DFT results

When AlSbO4 [#65] is calculated with AFQMC on cohesion (against r2SCAN), the auxiliary-field quantum Monte Carlo correction to the cohesive energy is 0.01 eV per atom. We ran r²SCAN on HfZr2C3 [#164] and found that its cell volume per atom is 13 Å^3/atom. When Cs4V2O7 [#12] is calculated with r2SCAN+U, the modulus of elasticity in shear is 15 GPa and the Young's modulus E is 39 GPa. When Rh3In2Sn2 [C2/m] is calculated with r²SCAN, the cell volume per atom is 20 Å^3/atom. When InAl2N3 [Cmc21] is calculated with AFQMC on cohesion (with the RPA's size correction), the cohesive energy from auxiliary-field quantum Monte Carlo is 5.18 eV per atom and the correlation share of E_coh is 40.2 %. We ran r²SCAN on Li4Ge3 [#12] and found that its total magnetic moment per atom is 0.0 μ_B/atom. We ran AFQMC on cohesion (with the RPA's size correction) on CuCd2GaTe4 [#121] and found that its cohesive energy from auxiliary-field quantum Monte Carlo is 2.72 eV per atom and its correlation share of E_coh is 49 %. We ran HSE06 on NaBaTeF [#129] and found that its calculated electronic band gap is 3.5 eV. When Mg2HgTe3 [#9] is calculated with HSE06, the total magnetic moment per atom is 0.0 μ_B/atom. We ran PBEsol on the (201) La3Ge surface [#86] and found that its WF is 2.8 eV. When CdPtSeO6 [#163] is calculated with r2SCAN+rVV10, the cell volume per atom is 12 Å^3/atom. We ran r²SCAN on DyZnGa [#194] and found that its cell volume per atom is 20 Å^3/atom.